Calculated properties

With r2SCAN-D4//ωB97X-D3(BJ), we obtain for gaseous OsCl3⁻ (quintet, anion of: osmium trichloride) an electronic energy of the triplet relative to the quintet of 0.29 eV.
With PBE0-D3(BJ)/SMD//B3LYP-D4, we obtain for the oxidation of the In–As bond in the InAs cluster model In(OH)₂(H₂O)-AsH₂ by Br₂ in aqueous solution (3 further explicit waters, etchant at 1 mol/L, multistep oxidation) (remark: this method missed its lab check; another path, with a much lower barrier, may be taken instead; rough, as its top isn't a saddle; the metal has fewer neighbors than in many solids, so may react far more easily than its film; the metal may hold too few waters; ωB97M-V's barriers on metals are below measured ones) a Gibbs energy barrier at 25 °C (largest rise from the reactants or any minimum reached first) of 19.1 kJ/mol and a log10 of the Eyring rate per bond in s⁻¹ (25 °C, 1 mol/L of etchant) of 9.4.
Calculations on the cleavage of the Si–O bond by NH₃ in water for the Si(OH)₃-OSiH₃ cluster model of SiO₂ (3 further explicit waters, etchant at 1 mol/L, associative path) with ωB97M-V/C-PCM//B3LYP-D4 (remark: this method missed its lab check) yield a Gibbs energy of the reactant complex relative to the separated reactants (25 °C) of 30.0 kJ/mol, a Gibbs energy of the first transition state relative to the separated reactants (Si-N forms, 25 °C) of 50.8 kJ/mol, a Gibbs energy of the intermediate relative to the separated reactants (adduct, 25 °C) of 45.0 kJ/mol, a Gibbs energy of the second transition state relative to the separated reactants (Si-O breaks, 25 °C) of 115.0 kJ/mol and a Gibbs energy of the product complex relative to the separated reactants (25 °C) of 82.8 kJ/mol.
Calculations on the reaction Ru(EtCp)(NC4H4) → Ru(EtCp)* + NC4H4* (Ru(EtCp)(NC4H4) = (ethylcyclopentadienyl)(pyrrolyl)ruthenium) on bare Co(0001) (0.84 nm² cell) with r2SCAN+rVV10 (remark: this method missed its lab check on barriers; from a constrained structure, not a true saddle) yield a transition-state energy (relative to the separated reactants) of -2.05 eV.
Calculations on the gas-phase dissociative electron attachment e⁻ + Mg(NH2)(NEtMe) → Mg(NH2)⁻ + NEtMe with B2GP-PLYP-D3(BJ)//ωB97X-D3(BJ) (remark: not checked against measurements) yield a thermochemical threshold energy at 0 K of 2.00 eV.
With ωB97M-V//ωB97X-D3(BJ), we obtain for gaseous LaCl (name: lanthanum monochloride) a La 5d share of the extra electron's orbital in the relaxed anion of 81 %, a La 6s share of the extra electron's orbital in the relaxed anion of 11 %, a share of the extra electron's orbital in the relaxed anion that lies outside the free atoms' occupied shells of 8 % and a root-mean-square radius of the extra electron's orbital in the relaxed anion of 2.0 Å.
Calculations on the gas-phase dissociation Zr(NCO)(OMe)3⁺ → Zr(NCO)(OMe)2 + OCH3⁺ (rearranged) with ωB97M-V//ωB97X-D3(BJ) (remark: not checked against measurements) yield a dissociation energy at 0 K of 2.62 eV.
With HISS + transition-state theory with a kT/h prefactor, we obtain for an O vacancy near the interface between amorphous Al₂O₃ and monolayer WSe₂, Al₂O₃ on top (1.7 Å into the amorphous Al2O3 from interface 1, total charge +1, reaction: H in the O vacancy → the vacancy + H on a nearby anion) (remark: one path at one site in one model; may include a change elsewhere in the stack; not checked against measurements) a log10 of the zero-point-corrected forward rate per second (at 125 °C) of -6.2, a log10 of the zero-point-corrected forward rate per second (at 400 °C) of 1.8, a log10 of the zero-point-corrected reverse rate per second (at 125 °C) of -1.2 and a log10 of the zero-point-corrected reverse rate per second (at 400 °C) of 4.8.
Calculations on a C atom (in C3H9HfO3; bonded to 3 H and O; one of 3 alike) of the adsorbed product of the step O-H* + Hf(OMe)4 → O-Hf(OMe)3* + MeOH on (0001)-oriented α-Al₂O₃ with its surface hydroxylated to 15.3 bridging OH per nm² (coverage 0.73 per nm²) with r2SCAN on r2SCAN+rVV10 geometries (remark: the product may have lower forms) yield a Bader charge of C (ground state) of 0.60 e, a Bader charge of C (with the core hole, counting its charge) of -0.53 e, an adsorbate's gain of Bader electrons with the core hole (which overstates the charge transfer) of 0.12 and a range of the initial-state C 1s shifts over the like atoms (highest less lowest) of 0.12 eV.
With rev-vdW-DF2//r2SCAN+rVV10, we obtain for the reaction [C5H7O2]* + Hf(NO3)4 → NO3* + [C5H7O2]Hf(NO3)3 at a full inhibitor layer of acetylacetone (enol) (bound by Hacac + NH2* → C5H7O2* + NH3; 3.4 per nm²), less one molecule per cell, on amorphous Si₃N₄, surface groups: 4.3 NH₂/nm² + 4.3 NH/nm² (1.16 nm² cell) (remark: not checked against measurements; from a constrained structure, not a true saddle; its edge-sharing tetrahedra may be unusually reactive; one patch of a glass that a learned potential made; the slab has a lower form) a transition-state energy (relative to the separated reactants) of 1.31 eV and an activation barrier (from the adsorbed state) of 2.82 eV.
With r2SCAN, we obtain for a free-standing 3.01 nm thick (100) film of W (space group Im-3m) (19 atomic layers) a relaxed interlayer spacing (layers 1 and 2 from the top) of 1.395 Å, a relaxed interlayer spacing (layers 2 and 3 from the top) of 1.631 Å and a relaxed interlayer spacing (layers 3 and 4 from the top) of 1.562 Å.
Calculations on a Xe atom (no bond to the surface) of reacted XeF2 (split into Xe (with no bond to the surface) and 2 × F (on Zr)) on hydroxylated monoclinic ZrO₂(1̄11) surface (4.5 bridging OH/nm²) (coverage 0.75 per nm²) with r2SCAN ΔSCF on r2SCAN+rVV10 geometries (remark: its lab check passed, but had no case like this; other products may be lower) yield a core-level Xe 3d5/2 binding energy (from the vacuum level of the adsorbate-free surface, calibrated to one measured line) of 675.11 eV.